Computed values

* baddeleyite (ZrO₂), Ti_Zr–La_Zr center, charge 0, spin 1/2, about C1 symmetry, nucleus: O with 1 O at 2.16 Å and 3 Zr at 2.16 to 2.20 Å, with the most spin: HSE06 hybrid DFT (remark: a lower, rearranged state exists) principal ¹⁷O hyperfine value (smallest in size) 36.9 MHz, principal ¹⁷O hyperfine value (middle in size) 37.7 MHz, principal ¹⁷O hyperfine value (largest in size) -267 MHz, core-polarization part of the isotropic ¹⁷O hyperfine coupling 87.4 MHz
* alpha-quartz SiO₂, Cd_Si defect, +1 charge state, S = 3/2, symmetry close to C1: r2SCAN on HSE06 geometries (remark: a lower, rearranged state exists) net spin on all the Cd atoms 0.01 electrons, net spin on all the O atoms 3.01 electrons, net spin on all the Si atoms -0.02 electrons
* m-HfO₂, F_O–Ba_Hf center, O site, CN = 3 (Hf), d_avg = 2.08 Å, M = 0 μB (q = +1), 1 μB (q = 0): DD-r2SCAN (remark: one charge is never the lowest (negative U)) mass-weighted displacement ΔQ between the charge states (+1/0) 4.60 amu^½ Å, largest displacement of an atom between the charge states (+1/0) 0.44 Å
* 4H-SiC, V_Si–C_Si center, hh configuration (hexagonal Si site + hexagonal Si site), total magnetic moment 1 μB for q = +1 and 0 μB for q = 0: DD-r2SCAN (remark: the same atoms are lower as another defect; may be a broken-symmetry spin state; the spin is unsure) mass-weighted displacement ΔQ between the charge states (+1/0) 1.54 amu^½ Å, largest displacement of an atom between the charge states (+1/0) 0.25 Å
* amorphous phase of In-Ga-Zn-O with 1:2:1 cation stoichiometry, O atom (bonded to 1 Ga and 2 Zn; 3.50 Å from the defect) at interstitial H (charge -1; as a hydroxyl; nearest metals In at 2.6 Å, In at 2.6 Å, Ga at 2.7 Å, Ga at 2.8 Å and Ga at 3.0 Å): HSE06 on r2SCAN geometries (remark: such values missed their lab check; a learned potential made the glass; metals trap two of the electrons, and in HSE06 such forms are almost never as stable as charge +1; includes a lasting rearrangement of the glass) quadrupole coupling C_Q of ¹⁷O 4.44 MHz
* AlH(CH₃)/Al₃Sc(111) adsorption system (Al/Sc-terminated, 8.6 CH₃/nm² preadsorbed), surface cell area 1.16 nm²: rev-vdW-DF2 (remark: the layer rearranges into a higher form than its reference, and a lower one may exist) work function change on adsorption 0.20 eV, highest harmonic wavenumber of the adsorbate 3026 cm-1
* corundum (Al₂O₃), Cuᵢ–N_O center, charge +1, spin 1/2, about C1 symmetry, nucleus: Al with 5 O at 1.87 to 1.98 Å and 1 N at 1.99 Å, 3.6 Å from the atom with the most spin: HSE06 hybrid DFT (remark: the isotropic part lacks core polarization) principal ²⁷Al hyperfine value (smallest in size) 14.6 MHz, principal ²⁷Al hyperfine value (middle in size) 14.8 MHz, principal ²⁷Al hyperfine value (largest in size) 20.8 MHz
* diffusion of N along the Mo(110)–Ru(0001) coincidence boundary, 15:16 coincidence cell, rotation angle 24.7°, Ru strained by 3% and 0.9%: RPBE (remark: the same calculation in r2SCAN missed its lab check; an idealized interface) segregation energy from its most stable site in bulk Mo (negative if bound) -0.77 eV
* F at an interstitial site in amorphous In-Ga-Zn oxide (In:Ga:Zn = 4:1:1 at. ratio), site where it relaxes to a fluoride ion in the -1 charge state, F coordinated to two In (2.15, 2.16 Å) and one Zn (2.48 Å), Fermi level at the CBM, referenced to ½F₂: HISS (remark: a learned potential made the glass; not checked against measurements; one site in one model; includes a lasting rearrangement of the glass) formation energy (charge -1) -3.94 eV
* reaction CHOH* → CH* + OH* on Mo/Si-terminated tetragonal MoSi₂(110): RPBE//rev-vdW-DF2 (remark: not checked against measurements) reaction energy (each species adsorbed separately) -1.87 eV
* wurtzite GaN, Zn_Ga–Be_Ga center, overall spin moment 1 μB when the defect charge is +1, 0 μB when it is 0: HISS (remark: one charge is never the lowest (negative U); such values missed their lab check) relaxation energy (charge +1, from the geometry of charge 0) 1.23 eV, Huang Rhys factor (charge +1, from the geometry of charge 0) 22, effective phonon energy (charge +1, along the +1/0 configuration coordinate) 53 meV, relaxation energy (charge 0, from the geometry of charge +1) 1.23 eV, Huang Rhys factor (charge 0, from the geometry of charge +1) 25, effective phonon energy (charge 0, along the +1/0 configuration coordinate) 47 meV
* zinc-blende GaAs, Ir_Ga defect, charge 0, spin 1, about Cs symmetry, nucleus: Ga with 4 As at 2.45 to 2.46 Å, 4.01 Å from the atom with the most spin, mean of 2 alike: DD-PBE0 on HSE06 geometries (remark: the ground state is unsure) net spin on the atom (in its Voronoi cell) 0.029 electrons
* oxygen vacancy in amorphous mixed In–Ti oxide, metal ratio In:Ti = 5:1: HSE06 hybrid DFT (remark: a learned potential made the glass; not checked against measurements) standard deviation over sites of the lowest single-hop barrier (charge +2, the vacancy moves) 0.34 eV
* wurtzite AlN (P63mc), Ni on Al's site, charge -1, spin 1, about Cs symmetry, nucleus: Al with 4 N at 1.86 to 1.90 Å, 3.04 Å from the atom with the most spin: HSE06 hybrid DFT quadrupole coupling eQVzz/h of ²⁷Al -2.42 MHz, field-gradient asymmetry η 0.31, net spin on the atom (in its Voronoi cell) 0.002 electrons, net s spin on the atom (in its PAW sphere) 0.001 electrons, net d spin on the atom (in its PAW sphere) 0.001 electrons
* interstitial C near the interface of nitrided SiO2 on 4H-SiC(11-20), 0.1 Å into the amorphous SiO2 from interface 2, bonded to 1 H + 1 N + 1 Si at charge +2, bonded to 1 O + 2 Si at charge -2: HSE06 hybrid DFT (remark: one site in one model; includes a wider rearrangement of the stack; its rebonding leaves an atom further out short of a bond; the defect moves or rebonds away from this site; this method missed its lab check) effective correlation energy U (charge 0) 3.72 eV
* HfS₂ (P-3m1) with 11.1% Ta substitution for Hf (1.7×10²¹ cm⁻³), layered bulk crystal, periodic neutral dopants, pristine r2SCAN+rVV10 cell, no SOC: r2SCAN on r2SCAN+rVV10 geometries (remark: not checked against measurements) spectral weight kept by the unfolded band (at the Fermi surface) 78 %, share of the band on Ta (at the Fermi surface) 34 %, share of the band on the replaced atom before doping (at the Fermi surface) 8.2 %
* BN, B recoil, hexagonal BN structure, bonded to 3 N, 192-atom cell at 0 K, at r2SCAN+rVV10's lattice, kicked about 3° off [0001], 88° from pointing at a bonded neighbour, on a line that passes 0.2 Å from the N atom 3.2 Å ahead, one trajectory after a recoil of 39.1 eV: r2SCAN molecular dynamics distance of the struck atom from its site (at 2.13 fs) 0.56 Å, distance of the struck atom from its site (at 2.99 fs) 0.77 Å, distance of the struck atom from its site (at 4.76 fs) 1.20 Å, distance of the struck atom from its site (at 7.14 fs) 1.73 Å, distance of the struck atom from its site (at 10.31 fs) 2.31 Å, distance of the struck atom from its site (at 15.24 fs) 2.37 Å
* bare NiAl(110) surface, ordered monolayer of the sulfonic acid C18H38O3S (R-SO3H → RSO3* + ½ H2, R = octadecyl), 4.33 molecules per square nanometre, with 1 in the computational cell: rev-vdW-DF2 (remark: this kind of calculation missed its lab check; such tilts were far too large) tilt of the tails from the surface normal 37 degrees
* otherwise H-terminated Ge(110), band of the Ge-H stretch of GeH bonded to three Ge (one mode per cell) beside the reacting site before the step SiH2Cl2(g) → SiHCl2* + H* (at two bonded surface atoms (bare Ge and bare Ge)), cell area 1.4 nm²: rev-vdW-DF2 harmonic wavenumber 1924 cm-1
* monoclinic HfO2(001) between Ti3AlC(001) electrodes, O atom (bonded to 4 Hf at 2.11 to 2.37 Å; 3.7 Å from the defect's centre; 4.3 Å into the monoclinic HfO2(001) from the electrode's outer plane) at H on O's site (1.6 Å into the monoclinic HfO2(001) from the electrode's outer plane) in a stack: r2SCAN ΔSCF (remark: atoms' shifts narrowly missed their lab check; one small model of the interface; the stack's own moments are left out) core-level O 1s binding-energy shift (relative to the same atom without the defect) -0.38 eV
* Cl at the symmetric tilt GB in hcp Ru with boundary plane (112̄4) and tilt axis [11̄00], occupying Ru lattice sites, 1.55 solutes per nm²: r2SCAN meta-GGA shortest Cl-Ru distance 2.32 Å, Bader charge of the Cl solute -0.56 e, expansion normal to the boundary, relative to the clean one -0.02 Å
* reaction AlH3(N(CH3)3)* → AlH3* + N(CH3)3* on Mo(110) precovered with 2.3 (Cp) per nm², surface cell area 1.75 nm²: rev-vdW-DF2 (remark: this method missed its lab check on clean surfaces' barriers; it may split as it lands) activation barrier from the adsorbed reactant 0.98 eV
* Ti (No. 194), suspended (101̄1)-oriented film, 0.45 nm in thickness,, 4 atomic layers, Ti termination top and bottom, bulk-truncated d_12 = 0.37 Å: RPBE on rescaled r2SCAN geometries largest atomic magnetic moment 0.70 μB, lowest atomic magnetic moment (negative if opposed to the largest) -0.70 μB, net sum of the atomic magnetic moments (per 4-atom cell) 0.00 μB
* rutile GeO2 (P42/mnm), As on Ge's site next to As on Ge's site, charge +1, spin 1/2, about C2v symmetry, nucleus: O with 3 Ge at 1.87 to 1.90 Å, 4.34 Å from the atom with the most spin, mean of 2 alike: HSE06 hybrid DFT (remark: this charge is never the stable one) net p spin on the atom (in its PAW sphere) 0.006 electrons